Computed values

When NbNiB3 (Cmcm) is calculated with r2SCAN, the theoretical band gap is 0.00 eV.